r²SCAN molecular dynamics predicts that one impact of a neutral 25 eV Ne atom on Cl-Si(100)(2×1) with one Si-Cl bond on each dimer atom (incident along the normal, aimed at a point 0.1 Å from the highest Si atom, on a line that passes 0.75 Å from Cl 1.9 Å above the top and 0.10 Å from Si at the top, slab at 0 K) (remark: not checked against measurements; one trajectory, not a mean) has a kinetic energy of the reflected neon atom of 1.05 eV, a scattered Ne energy normalized to its incident energy of 4.2 %, an exit angle of the scattered Ne from the surface normal of 18 deg and a Ne scattering angle on reflection (0 = undeflected) of 162 deg.
HSE06 predicts that Al on Si's site next to Al on Si's site in Si2N2O (Cmc21) (charge -1, spin 1/2, about C1 symmetry, nucleus: O with 2 Si at 1.62 to 1.63 Å, 2.71 Å from the atom with the most spin) has a principal component of A(¹⁷O) with the smallest absolute value of 0.32 MHz, a ¹⁷O HFC principal value A_ii (second largest in magnitude) of 0.42 MHz, a ¹⁷O HFC principal value A_ii (greatest in magnitude) of -13.6 MHz and a core correction A_1c to the ¹⁷O Fermi-contact hyperfine coupling of 3.59 MHz.
HSE06 predicts that an N vacancy with added 2 H near the interface of Si3N4 on the polar faces of GaN (6.0 Å into the GaN from interface 2, the N face, (000-1), of GaN against Si3N4) (remark: one site in one model) has a total spin magnetization in charge state 0 of 1 μB and a max. Hirshfeld spin per atom (Ga, q = 0) of 0.17 μB.
RPBE on r²SCAN geometries gives Ag migration by the vacancy mechanism in MoP (P-6m2) (on Mo's site, paired with a vacancy of Mo, rich limits set by the pure elements or spontaneous vacancies, ignoring other compounds) (remark: the same calculation in r2SCAN missed its lab check; a structure wasn't relaxed in its final electronic state; diffusion in real samples may be far faster) an activation energy of diffusion with equilibrium vacancies, Mo-rich of 5.57 eV and an activation energy of diffusion with equilibrium vacancies, P-rich of 4.31 eV.
rev-vdW-DF2 predicts that the reaction Ru(EtCp)(dmpd)* → Ru(CH3C(CH2)CHC(CH2)CH2)(EtCp)* + H* on Ru(10-15) precovered with 5.9 NH per nm² (1.69 nm² cell, dmpd: 2,4-dimethylpentadienyl) (remark: this method missed its lab check on clean surfaces' barriers; the layer rearranges into a higher form than its reference, and a lower one may exist; the barrier may be far too high, as the path may not begin at the reactant's lowest pose; the search may have missed a lower arrangement of the layer) has an activation energy from the adsorbed reactant of 1.35 eV.
r2SCAN predicts that one N atom replacing one O atom in amorphous Ga-Zn oxide (Ga:Zn atomic ratio 5:1) (charge 0, with N bonded to Ga at 1.88 Å, Ga at 1.91 Å, Ga at 2.02 Å) (remark: a learned potential made the glass) has a net Bader charge of that nitrogen atom of -1.17 e.
LDA gives rutile TiO2 with 1 La for Ti and 1 P for Ti in 16 formula units (lowest arrangement found, stress-free, space group P1, the ideal rutile cell's axes a ≤ b, single domain at 0 K and fixed strain) (remark: the same calculation in r2SCAN+rVV10 missed its lab check; the rutile cell is partly reconstructed; the rutile cell can't hold a distortion that may lower it; the cell is polar, so this may be a frozen ferroelectric's response; undoped rutile TiO2 comes out much too soft) a smallest eigenvalue of the static dielectric tensor of 47.8, a middle principal value of the diagonalised static permittivity tensor of 79.6 and a static relative permittivity ε_r (maximum principal value) of 115.
HSE06 on r²SCAN+rVV10 geometries gives wurtzite AlN with Mg on 8.33% of the cation sites and V on 4.17% of the cation sites (stress-free, one quasi-random Al42Mg4V2N48 cell) (remark: this method missed its lab check) a calculated bandgap energy (counting any defect levels) of 2.85 eV.
r²SCAN on HSE06 geometries predicts that Al on Si's site next to N on O's site in HfSiO4 (I41/amd) (charge +3, spin 1/2, about C1 symmetry, nucleus: O with 1 N at 1.16 Å and 2 Hf at 2.41 to 2.64 Å, 1.16 Å from the atom with the most spin) has a ¹⁷O quadrupolar coupling constant C_Q of 7.52 MHz and a N↑ − N↓ in the atom's Voronoi cell of 0.232 electrons.
HSE06 gives the W_{Ga} defect in InGaZnO4 (IGZO) (P2/m) (Ga and Zn ordered in rows, charge +1, spin 1, about Cs symmetry, nucleus: Ga with 5 O at 1.86 to 2.17 Å, 3.36 Å from the atom with the most spin, mean of 2 alike) (remark: the isotropic part lacks core polarization) an isotropic hf interaction constant a of ⁶⁹Ga of 13.8 MHz and a ⁶⁹Ga anisotropic hyperfine parameter b (A∥ = a + 2b) of 0.58 MHz.
r²SCAN + T-matrix predicts that the Ga_{Si} defect in β-silicon nitride (neutral, 1 unpaired electron) (remark: not checked against measurements; leaves out scattering by the defect's spin or reorientation; this method makes the pure crystal's conductivity far too high; sensitive to a small gap between the defect's levels) has a lowest resonant phonon-scattering frequency, sharp or broad, from the scattering phase shifts of 5.0 THz.
HSE06 gives the Al_{Hf}-S_{O} associate in m-hafnium oxide (charge 0, spin 1/2, on the O site with 3 Hf at a mean 2.08 Å, about C1 symmetry, nucleus: Hf with 6 O at 2.04 to 2.24 Å and 1 S at 2.71 Å, 2.71 Å from the atom with the most spin) (remark: this charge is never the stable one; the isotropic part lacks core polarization) a hafnium-177 hyperfine interaction tensor eigenvalue closest to zero of 30.5 MHz, a ¹⁷⁷Hf HFC principal value A_ii (second largest in magnitude) of 31.3 MHz and a ¹⁷⁷Hf HFC principal value A_ii (greatest in magnitude) of 54.3 MHz.